According to PET-OMAD-S (machine-learned potential), TiGeO4 [F-43m] (remark: doubtful: the cell and its end members may not have kept one structure) has an enthalpy of mixing ΔH_mix from the Fd-3m end members TiO2 and GeO2 of -56.68 meV atom⁻¹.